First-principles data

HSE gives AgZnInTe3 in C222, #21 a calculated band gap of 0.98 eV.

r2SCANh gives ZnSnO2 in C2/m, #12 a calculated band gap of 2.48 eV.

G0W0 with spin-orbit coupling gives Sr6ZrSe8 in Fm-3m, #225 a calculated band gap of 3.36 eV.

r2SCAN+rVV10 predicts that ZrSe5 in Cmcm has a calculated band gap of 0.00 eV.

r²SCAN predicts that Mn3Fe2 in R-3m, #166 has a calculated band gap of 0.00 eV.

r2SCANh predicts that Cu2NiSiO5 in C2/m, #12 has a calculated band gap of 2.67 eV.

r²SCAN predicts that BiZnO2Cl in P2_1/m, #11 has a calculated band gap of 3.87 eV.

HSE gives Gd3CuO6 in P-1 a calculated band gap of 2.17 eV.

r²SCAN predicts that YIrGe2 in Immm, #71 has a calculated band gap of 0.00 eV.

HSE predicts that Li2BaSiTe4 in I-42m, #121 has a calculated band gap of 1.43 eV.

HSE gives ZnHfN2 in P3m1, #156 a calculated band gap of 3.36 eV.

HSE predicts that K3NaP2O6F2 in P-3m1 has a calculated band gap of 6.51 eV.